| Compound | Symmetry | System | Functional | Remark | Result | measured |
|---|---|---|---|---|---|---|
| orthorhombic HoCoGe | Pnma | - | r²SCAN | - | formation enthalpy -0.66 eV per atom | - |
| Ba2Tm2Zn8O13 | Cm | (001) surface | r²SCAN | may be polar | surface energy 0.82 J/m² | - |
| tetragonal Na8Cd | I4/mmm | - | r2SCAN+rVV10 | - | width of the photon-energy range with indefinite permittivity 0.00 eV; chroma 1; lightness index L* 96; a* value 0.00; b* value 1; minimum principal-axis plasma energy ħω_p,min 4.46 eV | - |
| NiTcSb2O6 | C2/c | - | r2SCAN+U | the magnetic order is undecided | net magnetization 0.00 Bohr magnetons per atom | - |
| α-PbO2-type CaCl2 | - | - | HSE | - | calculated band gap 7.11 eV | CaCl2 (Pnnm): band gap 10.5 eV (single crystal, XPS and quantum yield) |
| TlY3O6 | R-3 | - | r²SCAN | - | bulk elastic modulus 144 GPa | - |
| tetragonal MnPd7Ge2 | I4/mmm | (100) facet | r²SCAN | - | surface energy 1.42 J/m² | - |
| cadmium dolomite (MgCd(CO3)2) | - | - | r2SCAN+rVV10 | - | calculated band gap 4.46 eV | - |
| cubic MgIn2S4 | Fd-3m | - | Boltzmann equation in r2SCAN+rVV10 | - | fraction of the phonon thermal conductivity carried by interband tunneling at 300 K (r2SCAN BTE) 5.92 %; max-to-min anisotropy ratio of the phonon thermal conductivity at 300 K from r²SCAN BTE calculations 1.00; lowest directional κL at 300 K (r2SCAN, phonon BTE) 7.03 W m⁻¹ K⁻¹; r2SCAN+vdW average phonon linewidth-to-frequency ratio at 300 K 2.0 %; orientation-averaged phonon thermal conductivity at 300 K from r²SCAN Boltzmann transport calculations 7.03 W m⁻¹ K⁻¹ | - |
| cubic Y4MnGa12 | Im-3m | - | r²SCAN | the magnetic order is undecided | max. atomic moment 2.97 μ_B; saturation magnetization 0.09 T; magnitude of the spin polarization at the Fermi level 12 % | - |
| Ir | - | - | Eliashberg theory (on r2SCAN's linear response, with PBEsol's spin-orbit correction) | - | product λ⟨ω²⟩ of EPC constant and mean square phonon frequency in r2SCAN, with any SOC correction 147 meV²; Allen–Dynes logarithmic average frequency 17.9 meV | - |
| trigonal SrZn2P2 | P-3m1 | - | TASK | - | calculated offset of the lowest direct gap above the band gap from the TASK meta-GGA 0.21 eV | - |